| Formula | Symmetry | Case | Theory | Result |
|---|---|---|---|---|
| La₂MnCoSi₆ | Amm2 | -2.25% biaxial strain in (001), no Poisson relaxation | r²SCAN | minimum optical phonon frequency ω_min at the Γ point (imaginary modes negative) 110.5 cm-1 |
| ZrNi5 | Cmmm | -0.8% uniaxial strain along [010] | HSE06 | minimum optical phonon frequency ω_min at the Γ point (imaginary modes negative) 131.4 cm-1 |
| Fr2CaCl4 | I4/mmm | - | PET-MAD-S 1.6 (machine-learned potential) | minimum optical phonon frequency ω_min at the Γ point (imaginary modes negative) 27.82 cm-1 |
| Lu₂IrNi₃ | R-3m | - | HSE06 | minimum optical phonon frequency ω_min at the Γ point (imaginary modes negative) 84.54 cm-1 |
| Si2Ge3C | Imm2 | +1% biaxial strain in the (001) plane | GFN1-xTB (tight binding) | minimum optical phonon frequency ω_min at the Γ point (imaginary modes negative) 76.14 cm-1 |
| C₃IN | P2₁/m | at 6 gigapascals | HSE06+D3 | minimum optical phonon frequency ω_min at the Γ point (imaginary modes negative) 60.00 cm-1 |
| Mg2Zn2SnPbO8 | C2/m | on the lattice of Mg2Zn2SnGeO8 | SevenNet-l3i5 (machine-learned potential) | minimum optical phonon frequency ω_min at the Γ point (imaginary modes negative) 78.44 cm-1 |
| ordered MoS₀.₂₅Te₁.₇₅ | P3m1 | -3% uniaxial deformation along [0001] | r2SCAN+rVV10 | minimum optical phonon frequency ω_min at the Γ point (imaginary modes negative) 19.30 cm-1 |
| β-mercury(II) sulfide | F-43m | +1% (001) biaxial strain | LDA+SOC | minimum optical phonon frequency ω_min at the Γ point (imaginary modes negative) 174.2 cm-1 |
| Mg₂Cd₃SSe₄ | R3m | -0.75% (0001) biaxial strain | PBEsol | minimum optical phonon frequency ω_min at the Γ point (imaginary modes negative) 24.24 cm-1 |
| CuBTeSe | Cc | - | SevenNet-l3i5 (machine-learned potential) | minimum optical phonon frequency ω_min at the Γ point (imaginary modes negative) 55.81 cm-1 |
| InAl₄PAs₄ | R3m | -1.5% uniaxial deformation along [0001] | r²SCAN | minimum optical phonon frequency ω_min at the Γ point (imaginary modes negative) 42.85 cm-1; ⟨ε∞⟩ 8.550; zero-frequency electronic refractive index (directional average) 2.924 |
| Sc₂FeRuIn₂ | Amm2 | +3.6% uniaxial deformation along [100] | HSE06 | minimum optical phonon frequency ω_min at the Γ point (imaginary modes negative) 103.7 cm-1 |
| SrCu₂SiS₃Se | P1 | -0.8% (001) biaxial strain | r²SCAN | minimum optical phonon frequency ω_min at the Γ point (imaginary modes negative) 43.07 cm-1; ⟨ε∞⟩ 6.009; zero-frequency electronic refractive index (directional average) 2.451 |
| Hf₄N | Cmmm | - | PBEsol | minimum optical phonon frequency ω_min at the Γ point (imaginary modes negative) 19.18 cm-1 |
| La3GeTe2 | P-3m1 | - | PET-OMAD-S (machine-learned potential) | minimum optical phonon frequency ω_min at the Γ point (imaginary modes negative) 76.09 cm-1 |
| SrLaPt₂P₂ | P-3m1 | - | PBEsol | minimum optical phonon frequency ω_min at the Γ point (imaginary modes negative) 67.51 cm-1 |
| MoPtAl2 | P4/mmm | -2% biaxial strain in the (001) plane | PBEsol | minimum optical phonon frequency ω_min at the Γ point (imaginary modes negative) 114.4 cm-1 |
| AgNaSn₂Br₆ | R3 | - | PBEsol | minimum optical phonon frequency ω_min at the Γ point (imaginary modes negative) 33.01 cm-1; ⟨ε∞⟩ 5.292; zero-frequency electronic refractive index (directional average) 2.300 |
| Ni₃S | Cmcm | - | PBEsol | minimum optical phonon frequency ω_min at the Γ point (imaginary modes negative) 97.84 cm-1 |
| NSe₂O | P-1 | at 0.5 gigapascals | rVV10 | minimum optical phonon frequency ω_min at the Γ point (imaginary modes negative) 41.45 cm-1 |
| ScAgSe₂ | R3m | +3% uniaxial deformation along [0001] | PBEsol | minimum optical phonon frequency ω_min at the Γ point (imaginary modes negative) 53.84 cm-1 |
| Ga₂InN₂As | P3m1 | - | PBEsol | minimum optical phonon frequency ω_min at the Γ point (imaginary modes negative) 65.63 cm-1; ab-plane electron-phonon resistivity at room temperature 31.69 micro-ohm cm; c-axis resistivity due to electron-phonon scattering at room temperature 86.36 micro-ohm cm; electron-phonon mass enhancement parameter λ 0.231; electron mean free path λ (300 K) 16.84 nm |
| AgInC₄N₄ | P-43m | - | r²SCAN | minimum optical phonon frequency ω_min at the Γ point (imaginary modes negative) 23.36 cm-1; ⟨ε∞⟩ 2.177; zero-frequency electronic refractive index (directional average) 1.476; refractive index difference ne − no 0.000 |